{"compound": "gas-phase protolysis MoCp2Cl2 + N2H4 → Mo(NH2NH)Cp2Cl + HCl", "method": "transition-state theory with Eckart tunneling on PBE0-D3(BJ)//ωB97X-D3(BJ)", "remark": "the same calculation in ωB97M-V missed its lab check on rates", "log10 of the high-pressure-limit rate constant (cm³ molecule⁻¹ s⁻¹) at 100 °C": -29.2, "log10 of the high-pressure-limit rate constant (cm³ molecule⁻¹ s⁻¹) at 200 °C": -26.2, "log10 of the high-pressure-limit rate constant (cm³ molecule⁻¹ s⁻¹) at 300 °C": -24.2, "log10 of the high-pressure-limit rate constant (cm³ molecule⁻¹ s⁻¹) at 400 °C": -22.8}